CdHg3Te4 (I-42m) by r2SCAN0 -> theoretical band gap 1.01 eV